Computed values

CaCu5-type Cu5Y (space group No. 191), relaxed using the r2SCAN functional by r²SCAN + Boltzmann transport with a constant mean free path (remark: this method missed its lab check; so anisotropic that a polycrystal's value can lie far from the mean) -> ordinary R_H (B ∥ a, B → 0, 295 K) -0.607 ×10⁻¹⁰ m³/C, initial slope dρ_H/dB of the ordinary Hall resistivity at 295 K for B ∥ c (negative if electron-like) -3.24 ×10⁻¹⁰ m³/C, ordinary ⟨R_H⟩ (295 K, B → 0, orientation average) -1.49 ×10⁻¹⁰ m³/C
amorphous mixed oxide of indium, gallium and zinc in the atomic proportions 2:1:1, O atom (bonded to 1 In and 2 Ga; to 1 In, 2 Ga and 1 Zn without the defect; 2.46 Å from the defect) at an O vacancy holding two H (charge +2; as one H on metal and a hydroxyl; the missing O was bonded to 1 In, 1 Ga and 1 Zn; nearest metals Ga at 1.8 Å, Zn at 2.1 Å, In at 2.1 Å, Ga at 3.0 Å and Zn at 3.6 Å) by HSE06 on r²SCAN geometries (remark: such values missed their lab check; a learned potential made the glass; includes a lasting rearrangement of the glass) -> ¹⁷O quadrupole coupling C_Q (eQV_zz/h) 5.02 MHz